Simulation summary

Na2CsH3 (Immm), calcium substituting for sodium (Ca_Na), 1 in 18
functional: DFT (PBEsol)
net μ_spin per cell: 1 Bohr magnetons
maximum spin magnetic moment on a single atom: 0.054 Bohr magnetons

2H-TaS2 (P63/mmc), sheet, 3 layers
functional: r2SCAN+D3(BJ)
cleavage energy Ecl: 0.45 J/m^2

HRhS2, As substituting for S (4-fold site) in a sheet, 1 in 16
functional: DFT-LDA
theoretical ε(lowest unoccupied) − ε(highest occupied): 0.000 eV
theoretical widest gap in the density of states around EF: 0.214 eV

TlGaF6 (R-3), neutral Ga vacancy, 32-atom cell
functional: r2SCAN+rVV10
net μ_spin per cell: 3 Bohr magnetons
maximum spin magnetic moment on a single atom: 0.525 Bohr magnetons

MoHfN2 (P-6m2)
functional: EV93
density of electronic states g(E) within roughly 0.4 eV on either side of the Fermi level: 0.421 states/eV per atom

Mg4Zn3 (P63/m), (0001) surface, 6.9 Å film
functional: DFT (PBEsol)
WF: 3.89 eV

SrScIn, (100) film, about 7 Å thick (on the ordered crystal's own axes), with Sn for the outermost In
functional: optB88-vdW
density of electronic states g(E) within roughly 0.2 eV on either side of the Fermi level: 1.021 states/eV per atom

rhombohedral cadmium metastannate, ruthenium substituting for tin (Ru_Sn), 1 in 8
functional: MGGAC
net μ_spin per cell: 2 Bohr magnetons
maximum spin magnetic moment on a single atom: 1.639 Bohr magnetons

NbVMoSi (Ama2)
functional: rev-vdW-DF2
remark: doubtful: it includes the strain energy of another functional's geometry
formation energy: -0.40 eV atom⁻¹

Ga2CuS3Br (P1)
functional: r2SCAN meta-GGA
remark: doubtful
orientationally averaged effective hole mass (harmonic average): 1.101 m0

CsIBr (Cm)
functional: DFT (PBEsol)
V/N: 50.0 A^3/atom

AlMo6Ti (C2/m), neutral molybdenum vacancy (V_Mo) (next to 3 Al, 10 Mo and 1 Ti), 24-atom cell, from the pure elements
functional: r2SCAN+rVV10
remark: doubtful: it includes the strain energy of another functional's geometry
E_f: 3.18 eV

AlGa2Fe6 (C2/m)
functional: HSE06 hybrid DFT
total magnetic moment per atom: 1.78 μB/atom

V2TaN (C2/m)
functional: MVS
density of electronic states g(E) within roughly 0.2 eV on either side of the Fermi level: 0.512 states/eV per atom
avg. Fermi velocity vF: 3.488 10⁵ m/s

Al6GaP4As3 (Imm2), germanium substituting for phosphorus (Ge_P) (site 2 of 2), 1 in 8
functional: r2SCAN meta-GGA
cell parameter a: 3.955 angstrom
unit-cell edge length b: 27.74 angstrom
unit-cell parameter c: 5.551 angstrom
average distance from the impurity site to the 4 nearest atoms: 2.449 angstrom
relative change in mean atomic volume: 1.170 %

Ru4Sc5ZrMg2 (I4/mmm)
functional: DFT (PBEsol)
V/N: 18.5 A^3/atom